Simulation summary

amorphous SiO2 with 4.1 OH per nm², reaction [C11H19O2]* + Hf(NMe2)4 → NMe2* + [C11H19O2]Hf(NMe2)3* (Hf(NMe2)4 = tetrakis(dimethylamido)hafnium) at a full inhibitor layer of 2,2,6,6-tetramethyl-3,5-heptanedione (enol) (bound by Hthd + OH* → C11H19O2* + H2O; 1.4 per nm²), less one molecule per cell,, 1.45 nm² cell, gas at 10 Pa
functional: transition-state theory on r2SCAN+rVV10
remark: not checked against measurements; from a constrained structure, not a true saddle; one patch of a glass that a learned potential made; the product can fall back, so it assumes a further step that takes 1 s; the slab has a lower form; with estimated vibrations
log10 of the net rate per site in s⁻¹ at 150 °C, ignoring competing reactions: -28.6
log10 of the net rate per site in s⁻¹ at 250 °C, ignoring competing reactions: -26.6
log10 of the net rate per site in s⁻¹ at 350 °C, ignoring competing reactions: -25.3

bare tungsten(110), reaction SiH2(NEt2)2 → SiH2(NEt2)* + NEt2* (SiH2(NEt2)2 = bis(diethylamino)silane) at a full inhibitor layer of (dimethylamino)trimethylsilane (bound by SiMe3(NMe2) → SiC5H14N* + ½ H2; 2.0 per nm²), cell footprint 1.48 nm², gas pressure set to 10 Pa
functional: transition-state theory on optB88-vdW//r2SCAN+rVV10
remark: not checked against measurements; from a constrained structure, not a true saddle; other bonds change too; the inhibitors move aside, over an unknown barrier; the top may be a constrained point on the way into the layer; with estimated vibrations
log10 of the net rate per site in s⁻¹ at 150 °C, ignoring competing reactions: -4.4
log10 of the net rate per site in s⁻¹ at 250 °C, ignoring competing reactions: -4.5
log10 of the net rate per site in s⁻¹ at 350 °C, ignoring competing reactions: -6.1

bare molybdenum(110), reaction Mo(C6H6)2 → C12H11Mo* + H* (by C-H scission) at a full inhibitor layer of bis(dimethylamino)dimethylsilane (bound by SiMe2(NMe2)2 → SiC6H17N2* + ½ H2; 2.0 per nm²), less one molecule per cell,, cell footprint 1.54 nm², gas pressure set to 10 Pa
functional: transition-state theory on r2SCAN+rVV10
remark: not checked against measurements; a structure isn't fully relaxed; an unconfirmed saddle; assumes that the H is carried off; its electronic state is in doubt; the inhibitors move aside, over an unknown barrier; with estimated vibrations
log10 of the net rate per site in s⁻¹ at 150 °C, ignoring competing reactions: 4.2
log10 of the net rate per site in s⁻¹ at 250 °C, ignoring competing reactions: 4.2
log10 of the net rate per site in s⁻¹ at 350 °C, ignoring competing reactions: 4.1

bare Cu(111), reaction Hf(OiPr)4 → C12H27HfO4* + H* (by C-H scission; Hf(OiPr)4 = tetraisopropoxohafnium) at a full inhibitor layer of aniline (bound by aniline → C6H6N* + ½ H2; 5.4 per nm²), less one molecule per cell,, 1.48 nm² cell, gas at 10 Pa
functional: transition-state theory on rev-vdW-DF2//r2SCAN+rVV10
remark: not checked against measurements; assumes that the H is carried off; with estimated vibrations
log10 of the net rate per site in s⁻¹ at 150 °C, ignoring competing reactions: -17.7
log10 of the net rate per site in s⁻¹ at 250 °C, ignoring competing reactions: -15.1
log10 of the net rate per site in s⁻¹ at 350 °C, ignoring competing reactions: -13.3